First-principles data

dehydrated amorphous SiO2 surface exposing strained silicon atoms and bearing 1.4 free OH groups per square nanometer, C atom (bonded to 3 H and N; one of 2 alike) of intact adsorbed HNMe2, θ = 0.69 nm⁻² by HSE06 ΔSCF on r2SCAN+rVV10 geometries (remark: not checked against measurements; one small patch, and a learned potential made the glass; the surface is metastable, as it has a lower form) => core-level C 1s binding-energy shift (relative to C bonded to 3 H and N in gaseous HNMe2) 1.17 eV
4H-SiC (space group P63mc), P on C's site next to interstitial C, 4H polytype, charge -1, on the C site with 4 Si at 1.88 to 1.90 Å, atom: C with 1 C at 1.47 Å and 3 Si at 1.70 to 1.93 Å, part of the defect by HSE06 ΔSCF on r2SCAN geometries (remark: such values missed their lab check) => C 1s core-level shift with respect to the site-averaged pristine bulk value -2.39 eV
Ir(111)-(2×2) with 0.25 ML of O in fcc sites, C atom (in C4H10AlO; bonded to H, O and 2 C) of reacted AlMe2(OiPr) (split into C4H10AlO (on Ir and O) and CH3 (on O)), θ = 0.98 nm⁻² by PBEsol ΔSCF on r2SCAN+rVV10 geometries (remark: not checked against measurements; other products may be lower) => core-level C 1s binding-energy shift (relative to C bonded to H, O and 2 C in gaseous AlMe2(OiPr), after adding the adsorbate-free surface's work function) -0.26 eV
clean (110) surface of tungsten, C atom (bonded to H and 2 C, and to W of the surface; C-C 1.44 to 1.46 Å, C-surface W 2.51 Å) of intact adsorbed pyridine, θ = 0.88 nm⁻² by RPBE ΔSCF on r2SCAN+rVV10 geometries (remark: not checked against measurements) => core-level C 1s binding-energy shift (relative to C bonded to H and 2 C in gaseous pyridine, 1.39 and 1.39 Å from its heavy neighbours, after adding the adsorbate-free surface's work function) -1.66 eV
clean m-HfO2(-111), C atom (in C2H3O2; bonded to 3 H and C) of reacted acetic acid (split into C2H3O2 (on Hf) and H (on O)), θ = 0.76 nm⁻² by r2SCAN ΔSCF on r2SCAN+rVV10 geometries (remark: not checked against measurements; other products may be lower) => C 1s CLS vs. the C site with 3 H and one C as bonded neighbors in gas-phase AcOH -1.06 eV, ΔBE_initial-state(C 1s) vs. C bonded to 3 H and C in AcOH(g) 0.16 eV, ΔBE_final-state(C 1s) vs. C bonded to 3 H and C in AcOH(g) -1.22 eV
clean m-ZrO2(-111), C atom (bonded to 3 H and C; one of 4 alike) of intact adsorbed Hf(NEtMe)4, θ = 0.75 nm⁻² by PBEsol ΔSCF on r2SCAN+rVV10 geometries (remark: not checked against measurements) => C 1s photoelectron peak shift on the binding-energy scale, taking C bonded to 3 H and one C in vapor-phase TEMAH as zero -0.30 eV
Ru(0001) with a quarter monolayer of atomic oxygen adsorbed at hcp hollows in a (2×2) arrangement, C atom (bonded to H and 2 C; one of 3 alike) of intact adsorbed pyridine, θ = 0.99 nm⁻² by RPBE ΔSCF on r2SCAN+rVV10 geometries (remark: not checked against measurements) => core-level C 1s binding-energy shift (relative to C bonded to H and 2 C in gaseous pyridine, 1.39 and 1.39 Å from its heavy neighbours, after adding the adsorbate-free surface's work function) -0.92 eV
carbon (space group Fd-3m), zirconium substitutional, charge 0, atom: C with 3 C at 1.51 Å and 1 Zr at 2.11 Å, 2.1 Å from the defect by HSE06 ΔSCF on r2SCAN geometries (remark: such values missed their lab check) => C 1s core-level binding energy shift from the defect-free crystal -2.28 eV
pristine TiN(100), C atom (in C6H18N3Sn; bonded to 3 H and N; one of 6 alike) of reacted Sn(NMe2)4 (split into C6H18N3Sn (on Ti) and C2H6N (on Ti)), θ = 0.86 nm⁻² by r2SCAN ΔSCF on r2SCAN+rVV10 geometries (remark: not checked against measurements; other products may be lower; the hole is probably overscreened in this small cell) => vacuum-referenced C 1s binding-energy shift (using the adsorbate-free surface work function) relative to C bonded to 3 H and N in gaseous Sn(NMe2)4 -2.04 eV, final-state (screening) part of the C 1s shift (relative to C bonded to 3 H and N in gaseous Sn(NMe2)4, after adding the adsorbate-free surface's work function) -1.84 eV
clean (110) surface of molybdenum, C atom (in CH3N; bonded to 3 H and N) of the adsorbed product of the step NMe2* → NMe* + CH3* (earlier: NMe2 is adsorbed alone), θ = 0.89 nm⁻² by r2SCAN ΔSCF on r2SCAN+rVV10 geometries (remark: not checked against measurements; the product may have lower forms) => core-level C 1s binding-energy shift (relative to C bonded to 3 H and N in gaseous HNMe2, after adding the adsorbate-free surface's work function) -1.50 eV, initial-state part of the C 1s shift (relative to C bonded to 3 H and N in gaseous HNMe2, after adding the adsorbate-free surface's work function) 1.19 eV, final-state (screening) part of the C 1s shift (relative to C bonded to 3 H and N in gaseous HNMe2, after adding the adsorbate-free surface's work function) -2.69 eV
bare cubic TaN(100), distorted, C atom (bonded to H and 2 C, and to Ta of the surface) of intact adsorbed hexafluoroacetylacetone (enol), coverage 0.65 per nm² by r2SCAN ΔSCF on r2SCAN+rVV10 geometries (remark: not checked against measurements; the thin slab distorts; the surface is metastable, as it has a lower form; the slab is probably too thin, so it may be 0.4 eV off) => core-level C 1s binding-energy shift (relative to C bonded to H and 2 C in gaseous Hhfac, after adding the adsorbate-free surface's work function) -3.56 eV, initial-state part of the C 1s shift (relative to C bonded to H and 2 C in gaseous Hhfac, after adding the adsorbate-free surface's work function) -0.51 eV, final-state (screening) part of the C 1s shift (relative to C bonded to H and 2 C in gaseous Hhfac, after adding the adsorbate-free surface's work function) -3.05 eV
dimerized Si(100) (2×1) with a monolayer of H, one on each dimer atom, C atom (in C3H8N; bonded to 2 H, N and C) of the adsorbed product of the step Si-H* + Hf(NEtMe)4 → Si-NEtMe* + HfH(NEtMe)3, θ = 0.85 nm⁻² by PBEsol ΔSCF on r2SCAN+rVV10 geometries (remark: not checked against measurements; the product may have lower forms) => C 1s core-level shift with respect to C bound to 2 H, N and C in gaseous TEMAH -0.72 eV
pristine GaN(10-10), C atom (in CH3O; bonded to 3 H and O) of reacted MeOH (split into CH3O (on Ga) and H (on N)), θ = 1.01 nm⁻² by r2SCAN ΔSCF on r2SCAN+rVV10 geometries (remark: not checked against measurements; other products may be lower) => C 1s ΔBE vs. C bonded to 3 H and O in MeOH gas -2.25 eV, initial-state part of the C 1s shift (relative to C bonded to 3 H and O in gaseous MeOH) -0.54 eV, final-state (screening) part of the C 1s shift (relative to C bonded to 3 H and O in gaseous MeOH) -1.71 eV
SiO2/4H-SiC (polar faces), added C atom (bonded to 1 H at 1.10 Å, 1 O at 1.47 Å and 2 Si at 1.84 to 1.97 Å; 1.0 Å into the amorphous SiO2 from the interface at the Si face (0001) of 4H-SiC) at interstitial C (charge 0; 1.0 Å into the amorphous SiO2 from the interface at the Si face (0001) of 4H-SiC) in a stack by PBEsol ΔSCF on HSE06 geometries (remark: atoms' shifts narrowly missed their lab check; one small model of the interface; a bond of the stack has broken; includes this model's interface dipole) => C 1s XPS peak shift toward higher binding energy relative to the mean line inside defect-free 4H-SiC 1.54 eV, initial-state term of the C 1s XPS chemical shift, measured from the mean peak position within the 4H-SiC of the defect-free model 0.87 eV, core-hole screening component of the carbon 1s XPS shift from the mean peak position inside the 4H-SiC without the defect 0.67 eV
pristine β-Ga2O3(010), C atom (in C5HF6O2; bonded to O and 2 C) of reacted hexafluoroacetylacetone (enol) (split into C5HF6O2 (on Ga and O) and H (on O)), θ = 0.73 nm⁻² by HSE06 ΔSCF on r2SCAN+rVV10 geometries (remark: not checked against measurements; the surface is metastable, as it has a lower form; other products may be lower; less sure, as electrons probably drifted into a level that the hole pulls down) => C 1s binding energy shift relative to C bonded to O and 2 C in gas-phase Hhfac (heavy-atom neighbors at 1.31, 1.36 and 1.52 Å) -0.68 eV